Simulation summary

Mg$_5$Zr$_4$ in I4/mmm (+1% (110) biaxial strain) was studied in EAM (force field), where its E(ε) − E(0) equals 1.113 meV atom⁻¹ and its mean biaxial stress (tension positive) equals 0.739 GPa.
Within GGA-PBEsol, Rh$_7$Sn$_3$ in C2/m (3 GPa) is found to have a DOS near E$_F$ (about ±0.2 eV) of 0.639 states/eV per atom.
La$_4$NiPdSn$_8$ in Cm was studied in MACE-MPA-0 (machine-learned potential), where its B$_0$ equals 65 GPa.
Au2AsSe in R-3m was studied in r²SCAN, where its DOS near E$_F$ (about ±0.2 eV) equals 0.420 states/eV per atom and its mean Fermi velocity ⟨v$_F$⟩ equals 8.543 10⁵ m/s.